DFT results

compound & symmetry & theory & result \\
\hline
Ti3Ru4In & R-3m & DFT (r2SCAN) & electron occupation of the 5p subshell per indium atom 2.3; normalized first moment of the occupied In 5p projected density of states about E$_{F}$ -3.21 eV \\
Ba$_{3}$InS$_{4}$Cl & I4/mcm, no. 140 & r²SCAN+rVV10 & electron occupation of the 5p subshell per barium atom 6.0; barycentre of the filled part of the Ba 5p band referenced to the valence band edge E$_{v}$ -11.94 eV; electron occupation of the 5s subshell per indium atom 0.9; barycentre of the filled part of the In 5s band referenced to the valence band edge E$_{v}$ -6.21 eV; electron occupation of the 5p subshell per indium atom 1.7; electron occupation of the 3p subshell per sulfur atom 5.2 \\
RbCrAs$_{2}$O$_{7}$ & P$\bar{1}$, no. 2 & r²SCAN+U & electron occupation of the 4p subshell per rubidium atom 6.0; barycentre of the filled part of the Rb 4p band referenced to the valence band edge E$_{v}$ -9.01 eV; electron occupation of the 3d subshell per chromium atom 4.0; barycentre of the filled part of the Cr 3d band referenced to the valence band edge E$_{v}$ -1.90 eV; electron occupation of the 4s subshell per arsenic atom 0.5; barycentre of the filled part of the As 4s band referenced to the valence band edge E$_{v}$ -9.31 eV \\
gallium chromium telluride (GaCr$_{4}$Te$_{8}$) & F$\bar{4}$3m, no. 216 & r²SCAN+rVV10 & electron occupation of the 4s subshell per gallium atom 1.2; normalized first moment of the occupied Ga 4s projected density of states about E$_{F}$ -7.52 eV; electron occupation of the 4p subshell per gallium atom 1.9; electron occupation of the 3d subshell per chromium atom 4.9; normalized first moment of the occupied Cr 3d projected density of states about E$_{F}$ -2.07 eV; electron occupation of the 5s subshell per tellurium atom 1.8 \\
AuRb$_3$Te$_2$ & R$\bar{3}$c, no. 167 & r²SCAN+rVV10 & electron occupation of the 5p subshell per tellurium atom 5.1; barycentre of the filled part of the Te 5p band referenced to the valence band edge E$_{v}$ -0.85 eV \\
Rb$_{6}$AuBr$_{2}$Cl$_{3}$ & C2/m, no. 12 & r²SCAN+rVV10 & electron occupation of the 3p subshell per chlorine atom 5.8; barycentre of the filled part of the Cl 3p band referenced to the valence band edge E$_{v}$ -1.90 eV \\
intermetallic Mg$_{5}$RhPd$_{6}$ & Immm, no. 71 & DFT (r2SCAN) & electron occupation of the 4d subshell per rhodium atom 8.6; normalized first moment of the occupied Rh 4d projected density of states about E$_{F}$ -1.56 eV; electron occupation of the 4d subshell per palladium atom 9.6; normalized first moment of the occupied Pd 4d projected density of states about E$_{F}$ -2.98 eV \\
C17H15NO4 & P1 & r²SCAN+rVV10 & electron occupation of the 2p subshell per nitrogen atom 1.9; barycentre of the filled part of the N 2p band referenced to the valence band edge E$_{v}$ -7.68 eV \\